{"formula": "neutral Si–N hydrolysis of SiF3-NHSiH3 (Si3N4 cluster model) in water", "case": "1 extra explicit H2O, pure water with no added etchant, stepwise via adduct", "xc": "ωB97M-V/SMD//B3LYP-D4", "remark": "this method missed its lab check; no saddle was found, so a constrained structure stands in for it", "electronic energy of TS3 (Si-N bond cleavage) relative to the separated reactants [kJ mol⁻¹]": -43.8}
{"formula": "V_N–2H complex near the Al2SiO5/GaN(0001) interface", "case": "1.5 Å from the Al2SiO5/Ga-face GaN(0001) interface (interface 1), on the GaN side", "xc": "HISS", "remark": "one site in one model; the defect moves or rebonds away from this site; includes a wider rearrangement of the stack; its depth differs with its charge; the same calculation in HSE06 missed its lab check", "defect transition level (+3/+1) above EV of GaN [eV]": 2.29}